Calculated properties

rev-vdW-DF2 run on Sb5Te2 (I4/mmm) finished: mean atomic volume = 30 A^3/atom
GGA-PBEsol run on LuLiCl₄ (I4₁/a), (100) in-plane biaxial strain of -1.2% finished: mean atomic volume = 21 A^3/atom
PET-OMAD-S (machine-learned potential) run on BeSe₂ (Pnnm) finished: mean atomic volume = 17 A^3/atom
GGA-PBEsol run on CrGeAl₂ (I4/mmm), at 20 GPa finished: mean atomic volume = 12 A^3/atom
SevenNet-l3i5 (machine-learned potential) run on SnSc₂CdO₆ (R3) finished: mean atomic volume = 13 A^3/atom
r²SCAN run on Cu₃PtMg₄ (P4/mmm) finished: mean atomic volume = 15 A^3/atom
r²SCAN-L run on In2TiN3 (Cmmm) finished: mean atomic volume = 12 A^3/atom
r²SCAN run on RhN2 (Pnnm) finished: mean atomic volume = 9 A^3/atom